Calculated properties

InGeSbO6 (110) surface (P42nm, no. 102), terminated by 2 O, with O beneath by DFT-r2SCAN => vertical relaxation of surface oxygen (negative towards the centre of the slab) 0.03 Å
beta-Si3N4, H–O defect pair (H_{i}–O_{i}) by DFT-HSE06 (remark: the host may rearrange around O_i(-2)) => binding energy E_b (positive if bound) for (H_{i}-O_{i})³⁻ formed from H_{i}⁻ + O_{i}²⁻ -0.65 eV